First-principles data

vdW-DF2 gives Cl adatom on clean Au(111) (surface concentration 0.86E14 cm-2) (remark: the real surface's reconstruction is left out) a shortest Cl_ads–Au_surf bond distance of 2.73 Å.